Computed values

Within r2SCAN, InY3S6 (No. 58) is found to have a lattice thermal conductivity along the a axis at 300 K from the Boltzmann transport equation with r2SCAN of 1.03 W/(m·K), a lattice contribution to the thermal conductivity along b at 300 K (Boltzmann transport, r2SCAN meta-GGA) of 1.12 W/(m·K), a phonon thermal conductivity along the c axis at 300 K from r2SCAN Boltzmann transport calculations of 2.67 W/(m·K), a cutoff MFP giving half of the total lattice thermal conductivity at 300 K by the BTE with the r2SCAN meta-GGA of 7.7 nm, a direction-averaged phonon thermal conductivity of the isotopically pure crystal at 300 K from the Boltzmann transport equation with r2SCAN of 1.61 W/(m·K) and a four-phonon scattering fraction for heat-carrying modes at 300 K from the Boltzmann transport equation with r2SCAN of 9.6 %.
In4AsP3 (No. 38) was studied in r2SCAN+rVV10, where its lattice thermal conductivity along the a axis at 300 K from the Boltzmann transport equation with r2SCAN equals 36.38 W/(m·K), its lattice contribution to the thermal conductivity along b at 300 K (Boltzmann transport, r2SCAN meta-GGA) equals 32.73 W/(m·K), its phonon thermal conductivity along the c axis at 300 K from r2SCAN Boltzmann transport calculations equals 32.59 W/(m·K), its cutoff MFP giving half of the total lattice thermal conductivity at 300 K by the BTE with the r2SCAN meta-GGA equals 570.9 nm, its direction-averaged phonon thermal conductivity of the isotopically pure crystal at 300 K from the Boltzmann transport equation with r2SCAN equals 34.01 W/(m·K) and its four-phonon scattering fraction for heat-carrying modes at 300 K from the Boltzmann transport equation with r2SCAN equals 30.5 %.
IrTe6Br3 (R-3c) was studied in r2SCAN+rVV10, where its lattice thermal conductivity along the a axis at 300 K from the Boltzmann transport equation with r2SCAN equals 0.48 W/(m·K), its lattice contribution to the thermal conductivity along b at 300 K (Boltzmann transport, r2SCAN meta-GGA) equals 0.48 W/(m·K), its phonon thermal conductivity along the c axis at 300 K from r2SCAN Boltzmann transport calculations equals 2.18 W/(m·K), its cutoff MFP giving half of the total lattice thermal conductivity at 300 K by the BTE with the r2SCAN meta-GGA equals 11.9 nm, its direction-averaged phonon thermal conductivity of the isotopically pure crystal at 300 K from the Boltzmann transport equation with r2SCAN equals 1.06 W/(m·K) and its four-phonon scattering fraction for heat-carrying modes at 300 K from the Boltzmann transport equation with r2SCAN equals 15.0 %.
Within r2SCAN+rVV10, ZnCdSe2 (No. 115) is found to have a lattice thermal conductivity along the a axis at 300 K from the Boltzmann transport equation with r2SCAN of 6.92 W/(m·K), a lattice contribution to the thermal conductivity along b at 300 K (Boltzmann transport, r2SCAN meta-GGA) of 6.92 W/(m·K), a phonon thermal conductivity along the c axis at 300 K from r2SCAN Boltzmann transport calculations of 6.05 W/(m·K), a cutoff MFP giving half of the total lattice thermal conductivity at 300 K by the BTE with the r2SCAN meta-GGA of 95.3 nm, a direction-averaged phonon thermal conductivity of the isotopically pure crystal at 300 K from the Boltzmann transport equation with r2SCAN of 6.77 W/(m·K) and a four-phonon scattering fraction for heat-carrying modes at 300 K from the Boltzmann transport equation with r2SCAN of 20.0 %.
Within r2SCAN, Mg2GeSiN4 (I-42m) is found to have a lattice thermal conductivity along the a axis at 300 K from the Boltzmann transport equation with r2SCAN of 85.01 W/(m·K), a lattice contribution to the thermal conductivity along b at 300 K (Boltzmann transport, r2SCAN meta-GGA) of 85.01 W/(m·K), a phonon thermal conductivity along the c axis at 300 K from r2SCAN Boltzmann transport calculations of 68.28 W/(m·K), a cutoff MFP giving half of the total lattice thermal conductivity at 300 K by the BTE with the r2SCAN meta-GGA of 181.3 nm, a direction-averaged phonon thermal conductivity of the isotopically pure crystal at 300 K from the Boltzmann transport equation with r2SCAN of 90.60 W/(m·K) and a four-phonon scattering fraction for heat-carrying modes at 300 K from the Boltzmann transport equation with r2SCAN of 1.5 %.
Within r2SCAN, In2CS (I-42d) is found to have a lattice thermal conductivity along the a axis at 300 K from the Boltzmann transport equation with r2SCAN of 15.05 W/(m·K), a lattice contribution to the thermal conductivity along b at 300 K (Boltzmann transport, r2SCAN meta-GGA) of 15.05 W/(m·K), a phonon thermal conductivity along the c axis at 300 K from r2SCAN Boltzmann transport calculations of 16.64 W/(m·K), a cutoff MFP giving half of the total lattice thermal conductivity at 300 K by the BTE with the r2SCAN meta-GGA of 198.7 nm, a direction-averaged phonon thermal conductivity of the isotopically pure crystal at 300 K from the Boltzmann transport equation with r2SCAN of 15.67 W/(m·K) and a four-phonon scattering fraction for heat-carrying modes at 300 K from the Boltzmann transport equation with r2SCAN of 8.7 %.
SnMgN2 (No. 33) was studied in r2SCAN, where its lattice thermal conductivity along the a axis at 300 K from the Boltzmann transport equation with r2SCAN equals 43.67 W/(m·K), its lattice contribution to the thermal conductivity along b at 300 K (Boltzmann transport, r2SCAN meta-GGA) equals 43.35 W/(m·K), its phonon thermal conductivity along the c axis at 300 K from r2SCAN Boltzmann transport calculations equals 47.83 W/(m·K), its cutoff MFP giving half of the total lattice thermal conductivity at 300 K by the BTE with the r2SCAN meta-GGA equals 395.7 nm, its direction-averaged phonon thermal conductivity of the isotopically pure crystal at 300 K from the Boltzmann transport equation with r2SCAN equals 49.69 W/(m·K) and its four-phonon scattering fraction for heat-carrying modes at 300 K from the Boltzmann transport equation with r2SCAN equals 2.5 %.
MgZn3Te4 (I-42m) was studied in r2SCAN, where its lattice thermal conductivity along the a axis at 300 K from the Boltzmann transport equation with r2SCAN equals 12.70 W/(m·K), its lattice contribution to the thermal conductivity along b at 300 K (Boltzmann transport, r2SCAN meta-GGA) equals 12.70 W/(m·K), its phonon thermal conductivity along the c axis at 300 K from r2SCAN Boltzmann transport calculations equals 11.96 W/(m·K), its cutoff MFP giving half of the total lattice thermal conductivity at 300 K by the BTE with the r2SCAN meta-GGA equals 403.8 nm, its direction-averaged phonon thermal conductivity of the isotopically pure crystal at 300 K from the Boltzmann transport equation with r2SCAN equals 12.81 W/(m·K) and its four-phonon scattering fraction for heat-carrying modes at 300 K from the Boltzmann transport equation with r2SCAN equals 19.1 %.
Within r2SCAN, zincite (ZnO) is found to have a lattice thermal conductivity along the a axis at 300 K from the Boltzmann transport equation with r2SCAN of 46.57 W/(m·K), a lattice contribution to the thermal conductivity along b at 300 K (Boltzmann transport, r2SCAN meta-GGA) of 46.57 W/(m·K), a phonon thermal conductivity along the c axis at 300 K from r2SCAN Boltzmann transport calculations of 53.28 W/(m·K), a cutoff MFP giving half of the total lattice thermal conductivity at 300 K by the BTE with the r2SCAN meta-GGA of 120.3 nm, a direction-averaged phonon thermal conductivity of the isotopically pure crystal at 300 K from the Boltzmann transport equation with r2SCAN of 54.10 W/(m·K) and a four-phonon scattering fraction for heat-carrying modes at 300 K from the Boltzmann transport equation with r2SCAN of 14.2 %. In experiments on it, the thermal conductivity is 60 W/(m K) (wurtzite, in the basal plane) and the thermal conductivity is 54 W/(m K) (single crystal, along c, 300 K).
Within r2SCAN, AuK2P (No. 63) is found to have a lattice thermal conductivity along the a axis at 300 K from the Boltzmann transport equation with r2SCAN of 1.32 W/(m·K), a lattice contribution to the thermal conductivity along b at 300 K (Boltzmann transport, r2SCAN meta-GGA) of 1.08 W/(m·K), a phonon thermal conductivity along the c axis at 300 K from r2SCAN Boltzmann transport calculations of 1.03 W/(m·K), a cutoff MFP giving half of the total lattice thermal conductivity at 300 K by the BTE with the r2SCAN meta-GGA of 8.3 nm, a direction-averaged phonon thermal conductivity of the isotopically pure crystal at 300 K from the Boltzmann transport equation with r2SCAN of 1.14 W/(m·K) and a four-phonon scattering fraction for heat-carrying modes at 300 K from the Boltzmann transport equation with r2SCAN of 15.1 %.
SnTi2O6 (No. 162) was studied in r2SCAN, where its lattice thermal conductivity along the a axis at 300 K from the Boltzmann transport equation with r2SCAN equals 8.40 W/(m·K), its lattice contribution to the thermal conductivity along b at 300 K (Boltzmann transport, r2SCAN meta-GGA) equals 8.40 W/(m·K), its phonon thermal conductivity along the c axis at 300 K from r2SCAN Boltzmann transport calculations equals 7.92 W/(m·K), its cutoff MFP giving half of the total lattice thermal conductivity at 300 K by the BTE with the r2SCAN meta-GGA equals 81.1 nm, its direction-averaged phonon thermal conductivity of the isotopically pure crystal at 300 K from the Boltzmann transport equation with r2SCAN equals 8.30 W/(m·K) and its four-phonon scattering fraction for heat-carrying modes at 300 K from the Boltzmann transport equation with r2SCAN equals 12.1 %.
TlSm2Te (No. 63) was studied in r2SCAN (remark: without scattering by electrons; metallic, and in good metals electrons carry most of the heat; the lattice part leaves out scattering by electrons, so may be too high), where its lattice thermal conductivity along the a axis at 300 K from the Boltzmann transport equation with r2SCAN equals 7.49 W/(m·K), its lattice contribution to the thermal conductivity along b at 300 K (Boltzmann transport, r2SCAN meta-GGA) equals 3.34 W/(m·K), its phonon thermal conductivity along the c axis at 300 K from r2SCAN Boltzmann transport calculations equals 7.13 W/(m·K), its direction-averaged phonon thermal conductivity of the isotopically pure crystal at 300 K from the Boltzmann transport equation with r2SCAN equals 6.12 W/(m·K) and its max. principal κL (300 K, BTE, r2SCAN) equals 7.49 W/(m·K).
Pb3RaO4 (No. 190) was studied in r2SCAN, where its lattice thermal conductivity along the a axis at 300 K from the Boltzmann transport equation with r2SCAN equals 0.73 W/(m·K), its lattice contribution to the thermal conductivity along b at 300 K (Boltzmann transport, r2SCAN meta-GGA) equals 0.73 W/(m·K), its phonon thermal conductivity along the c axis at 300 K from r2SCAN Boltzmann transport calculations equals 2.44 W/(m·K), its cutoff MFP giving half of the total lattice thermal conductivity at 300 K by the BTE with the r2SCAN meta-GGA equals 18.8 nm, its direction-averaged phonon thermal conductivity of the isotopically pure crystal at 300 K from the Boltzmann transport equation with r2SCAN equals 1.31 W/(m·K) and its four-phonon scattering fraction for heat-carrying modes at 300 K from the Boltzmann transport equation with r2SCAN equals 18.3 %.
Within r2SCAN, Os2Sn3 (Pbcn) is found to have a lattice thermal conductivity along the a axis at 300 K from the Boltzmann transport equation with r2SCAN of 2.03 W/(m·K), a lattice contribution to the thermal conductivity along b at 300 K (Boltzmann transport, r2SCAN meta-GGA) of 1.86 W/(m·K), a phonon thermal conductivity along the c axis at 300 K from r2SCAN Boltzmann transport calculations of 2.26 W/(m·K), a cutoff MFP giving half of the total lattice thermal conductivity at 300 K by the BTE with the r2SCAN meta-GGA of 44.2 nm, a direction-averaged phonon thermal conductivity of the isotopically pure crystal at 300 K from the Boltzmann transport equation with r2SCAN of 2.08 W/(m·K) and a four-phonon scattering fraction for heat-carrying modes at 300 K from the Boltzmann transport equation with r2SCAN of 6.3 %.
Within r2SCAN, Ga7InN8 (No. 8) is found to have a lattice thermal conductivity along the a axis at 300 K from the Boltzmann transport equation with r2SCAN of 90.25 W/(m·K), a lattice contribution to the thermal conductivity along b at 300 K (Boltzmann transport, r2SCAN meta-GGA) of 98.24 W/(m·K), a phonon thermal conductivity along the c axis at 300 K from r2SCAN Boltzmann transport calculations of 93.04 W/(m·K), a cutoff MFP giving half of the total lattice thermal conductivity at 300 K by the BTE with the r2SCAN meta-GGA of 490.4 nm, a direction-averaged phonon thermal conductivity of the isotopically pure crystal at 300 K from the Boltzmann transport equation with r2SCAN of 107.67 W/(m·K) and a four-phonon scattering fraction for heat-carrying modes at 300 K from the Boltzmann transport equation with r2SCAN of 4.0 %.
antifluorite Mg2Ge (No. 225) was studied in r2SCAN, where its lattice thermal conductivity along the a axis at 300 K from the Boltzmann transport equation with r2SCAN equals 10.12 W/(m·K), its lattice contribution to the thermal conductivity along b at 300 K (Boltzmann transport, r2SCAN meta-GGA) equals 10.12 W/(m·K), its phonon thermal conductivity along the c axis at 300 K from r2SCAN Boltzmann transport calculations equals 10.12 W/(m·K), its cutoff MFP giving half of the total lattice thermal conductivity at 300 K by the BTE with the r2SCAN meta-GGA equals 14.6 nm, its direction-averaged phonon thermal conductivity of the isotopically pure crystal at 300 K from the Boltzmann transport equation with r2SCAN equals 10.84 W/(m·K) and its four-phonon scattering fraction for heat-carrying modes at 300 K from the Boltzmann transport equation with r2SCAN equals 7.9 %. As measured, it has a thermal conductivity of 6.6 W/(m K) (antifluorite, lattice part) and a thermal conductivity of 0.0628 W/(cm K).